* hexagonal YRh$_5$ in No. 191: r2SCAN with spin–orbit coupling (remark: not checked against measurements; the lattice has imaginary phonons at 295 K in one or more functionals) Fermi surface area summed over both spins 38.4 Å⁻², mean Fermi velocity 4.06 ×10⁵ m/s, density of states at the Fermi level 1.16 states/(eV atom)
* gas-phase dissociative ionization e⁻ + InCl3(thf) → InCl2(thf)⁺ + Cl + 2 e⁻, thf: tetrahydrofuran: PBE0-D3(BJ)//ωB97X-D3(BJ) (remark: not checked against measurements) thermochemical threshold energy at 0 K 10.66 eV
* F on O's site in a stack of monoclinic ZrO$_2$(010) between TiN(001) electrodes with 5.5 more O per nm², distance to the outermost electrode plane 2.0 Å, interface 1, neighbours: 1 Ti, 2 Zr, sheet density 9.2×10¹³ cm⁻²: r2SCAN (remark: one site in one model) number of Bader electrons that the electrode gains from the defect 0.35, length of the F atom's shortest bond, to Ti 2.08 Å, Bader charge of the F atom -0.79 e
* lone Ta ad-atom on Al(111): r2SCAN+rVV10 (remark: this method missed its lab check on barriers) hopping diffusion barrier in the easiest direction 0.138 eV